Computed values

ordered WSe0.5Te1.5 in Pm, no. 6, uniaxially strained by +1.5% along [010] / DFT-LDA / density of states within about 0.4 eV of the Fermi energy 0.272 states/eV per atom
ordered BaZr0.5Ti0.5O3 in Pmm2, no. 25 / SevenNet-0+D3(BJ) (machine-learned potential) / relative energy E_rel (reference: P4/mmm structure) 0.00 meV/atom
Cd2SeTe in R3m / PET-MAD-S 1.6+D3(BJ) (machine-learned potential) / elastic Debye temperature θD 166.4 K
HfZrSe4 in P4/nbm / DFT (PBEsol) / crystallographic density Dx 7.010 g/cm^3 / mean NN distance 2.628 Å / cell parameter a 6.569 Å / c lattice constant 6.430 Å / average of the 10 shortest interatomic distances from the Se site 3.121 Å